Calculated properties

* tetragonal Cs4Cd4P2BiSb (No. 99), superlattice period 2 + 2: r²SCAN (remark: doubtful: the k-mesh, or the interpolation on it, may be too coarse) lattice constant a 4.799 Å, lattice constant c 35.32 Å
* trigonal ordered Hf0.5Ti0.5Cl3 (No. 162): DFT-LDA (remark: doubtful: the k-mesh, or the interpolation on it, may be too coarse) net magnetic moment 0.07 μB per atom